Formula	Symmetry	Method	Remark	Energy of formation [eV per atom]
InGa₂S₄	Pm	rev-vdW-DF2	-	-0.63
HfZrTiWS8	P2/m	rev-vdW-DF2	-	-1.34
FeCoNi₄Zn₂C₂	I4/mmm	HSE06	-	0.15
Ni₂CoGe	F4̄3m	SevenNet-0 (machine-learned potential)	-	-0.20
SnHgS₂	P3m1	LDA	doubtful: it includes the strain energy of another functional's geometry	-0.28
Mn₂Co₃Ni₅	P4/mmm	optPBE-vdW	doubtful: it includes the strain energy of another functional's geometry	0.05
PtAuAs₂	P3̄m1	LDA	-	-0.01
GdHgGa	P63/mmc	SevenNet-l3i5 (machine-learned potential)	-	-0.53
half-Heusler ScAuSn	F4̄3m	r2SCAN	-	-0.87
Pb4SSe2Te	Cccm	LDA	-	-0.50
CaZrN₂	R3̄m	PET-OMAD-S (machine-learned potential)	-	-1.70
AuCu₂GeTe₄	Ama2	PBEsol	-	-0.01